1. monoclinic Cs₄OBrF in P2₁/m: HSE06 theoretical minimum direct band gap 2.84 eV, theoretical energy gap including spin-orbit interaction 2.77 eV
2. monoclinic Li₄CoSnO₆ in C2: r2SCAN+U theoretical minimum direct band gap 2.12 eV, theoretical energy gap including spin-orbit interaction 1.98 eV
3. TiRuOsGe in F-43m: HSE06 theoretical minimum direct band gap 1.27 eV, theoretical energy gap including spin-orbit interaction 0.65 eV, theoretical min. direct gap (incl. SOC) 1.23 eV
4. monoclinic C₁₂H₁₆Br₂MnN₈ in C2/c: HSE06 theoretical minimum direct band gap 5.03 eV
5. triclinic KIBr₆ in P1: HSE06 theoretical minimum direct band gap 2.37 eV, theoretical energy gap including spin-orbit interaction 2.23 eV, theoretical min. direct gap (incl. SOC) 2.31 eV
6. orthorhombic C₁₁H₁₀Cl₂N₄OZn in Fdd2: r2SCAN+rVV10 theoretical minimum direct band gap 3.59 eV
7. KPu2I6 in P-31m: r2SCAN+U theoretical minimum direct band gap 0.21 eV, theoretical energy gap including spin-orbit interaction 0.20 eV
8. monoclinic NH₄CH₂NS₂ in Cc: r2SCAN+rVV10 theoretical minimum direct band gap 3.08 eV
9. triclinic C₅H₁₀N₇NaO₂ in P-1: HSE06 theoretical minimum direct band gap 6.42 eV, theoretical energy gap including spin-orbit interaction 6.36 eV
10. NaCoMnCl6 in C2/c: HSE06 theoretical minimum direct band gap 1.85 eV
11. monoclinic Sr₂Ag₂ZrS₅ in C2/m: HSE06 theoretical minimum direct band gap 1.47 eV, theoretical energy gap including spin-orbit interaction 1.16 eV
12. orthorhombic Rb₂SeO₄ in Pnma: r2SCAN theoretical minimum direct band gap 4.76 eV